First-principles data

Within HSE06 hybrid DFT, Sn substituting for Sb (site 3 of 3) in Sr$_2$Pd$_3$CuSb$_4$ (space group P-4m2) (1 in 16) is found to have an energy of substitution of 0.50 eV.
Within GGA-PBEsol, Ca substituting for Sc in Y$_2$ScAlO$_6$ (space group R-3) (1 in 4) is found to have an energy of substitution of 4.72 eV.
Within HSE06 hybrid DFT, Pb substituting for Ga in GaAl$_3$Sb$_4$ (space group Pm) (1 in 4) (remark: doubtful: it includes the strain energy of another functional's geometry) is found to have an energy of substitution of 1.35 eV.
Within PET-OMat-S (machine-learned potential), Fe substituting for Si in B2 CoSi (1 in 16) is found to have an energy of substitution of -0.01 eV.
Within GGA-PBEsol, Al substituting for Zn in Pd$_8$AuZn$_2$ (space group Immm) (1 in 6) is found to have an energy of substitution of -1.53 eV.
Within r2SCAN meta-GGA, Cl substituting for S (3-fold site) in MgTi$_4$S$_8$ (space group R-3m) (1 in 32) is found to have an energy of substitution of -0.72 eV.
Within PET-OMAD-S (machine-learned potential), Ge substituting for Si (next to 5 Si, 1 V and 4 W) in VWSi$_4$ (space group P4/mmm) (1 in 16) is found to have an energy of substitution of 0.72 eV.
Within HSE06 hybrid DFT, B substituting for Al in chalcopyrite CuAlSe$_2$ (1 in 8) is found to have an energy of substitution of 2.64 eV.
Within r2SCAN meta-GGA, a Fe-on-Mn substitution (Fe_Mn) in BaMnRhP2 (space group I-4m2) (on 1 of 5 sublattice sites) is found to have an energy of substitution of 0.01 eV.
Within PET-OMat-S (machine-learned potential), Ni substituting for Cu in SrAu$_2$Cu (space group R-3m) (1 in 8) is found to have an energy of substitution of 0.38 eV.
Within HSE06 hybrid DFT, In substituting for Ag in SrAg2GaSn (space group I4mm) (1 in 10) (remark: doubtful: it includes the strain energy of another functional's geometry) is found to have an energy of substitution of -0.33 eV.
Br substituting for S (site 2 of 2) in Hf3TiS4Se4 (space group P-3m1) (1 in 12) was studied in r²SCAN+D3(BJ), where its energy of substitution equals 0.40 eV.